| Formula | System | Method | Remark | Orders of magnitude by which uptake on W(110) is faster than on Si3N4 at 150 °C | Orders of magnitude by which uptake on W(110) is faster than on Si3N4 at 250 °C |
|---|---|---|---|---|---|
| clean W(110) vs. a-Si3N4, σ(NH2) = 4.3 nm⁻², σ(NH) = 4.3 nm⁻² | initial uptake of bis(cyclopentadienyl)dimethylhafnium after the inhibitor 3-hexyne (100 Pa; a layer with a one-molecule gap in each cell wherever it stays), 10 Pa precursor partial pressure | transition-state theory on rev-vdW-DF2//r2SCAN+rVV10 (no better than guessing on published processes) | this method missed its lab check on sticking probabilities; first steps on ideal surfaces, not a film's selectivity; one patch of a glass that a learned potential made; the slab has a lower form; this approach missed its lab check on selectivity; uptake on W(110) is rough | -21.9 | -18.3 |